Simulation summary

Within PBEsol on r²SCAN geometries, substitutional Au on the Ru site in amorphous Ru₇₂B₂₈ (mean value over the sites sampled) (remark: the same calculation in r2SCAN missed its lab check; a learned potential made the glass; some hops end in hardly any well; some hops differ from the host atom's; sites were chosen for an easy hop of the host's atom) is found to have an activation energy of the vacancy hop relative to Ru's own (barrier difference less binding) of -0.81 eV.
Within r²SCAN+rVV10//rev-vdW-DF2, the reaction CH3CH2I* → C2H5* + I* on Ru(0001) precovered with 1.9 (MeCp) per nm² (1.59 nm² cell) (remark: the same calculation in rev-vdW-DF2 missed its lab check on clean surfaces' barriers; any barrier to entering the layer is left out; further bonds break past the saddle) is found to have an energy of the transition state relative to the gas-phase reactant of -1.24 eV.
Within HSE06 ΔSCF on r²SCAN+rVV10 geometries, an N atom (in a molecule with no bond to the surface; bonded to H and 2 Si) of intact adsorbed SiMe3(NHSiMe3) on clean MgO(100) (coverage 0.71 × 10¹⁴ cm⁻²) (remark: not checked against measurements) is found to have a core-level N 1s binding-energy shift (relative to N bonded to H and 2 Si in gaseous SiMe3(NHSiMe3)) of -0.42 eV.
Within r2SCAN meta-GGA, the F_O–N_O complex in α-tin monoxide (charge state 0) is found to have a Bader charge of Sn (mean over 2 atoms 1.9 Å from the defect's centre) of 1.25 e, a Bader charge of O (mean over 2 atoms 2.9 Å from the defect's centre) of -1.31 e, a Bader charge of O (mean over 2 atoms 3.1 Å from the defect's centre) of -1.32 e, a Bader charge of Sn (mean over 2 atoms 3.2 Å from the defect's centre) of 1.25 e, a Bader charge of Sn (mean over 2 atoms 3.3 Å from the defect's centre) of 1.33 e and a Bader charge of O (one atom 4.0 Å from the defect's centre) of -1.31 e.